DFT results

Compound & Symmetry & experimental value & Functional & Remark & Formation energy from the elements [eV/atom] \\
\hline
trigonal Sr₂PtIn₆ & #164 & - & r²SCAN & - & -0.53 \\
hexagonal FrScSe₂ & #194 & - & r2SCAN+D3(BJ)+SOC & doubtful: it includes the strain energy of another functional's geometry & -1.82 \\
rhombohedral CaHfO₃ & #148 & CaHfO3 (Pnma): formation enthalpy = -433 kcal/mol (298 K) & DFT-LDA & doubtful: it includes the strain energy of another functional's geometry & -3.82 \\
orthorhombic Fr₂Se₃ & #36 & - & HSE & - & -0.86 \\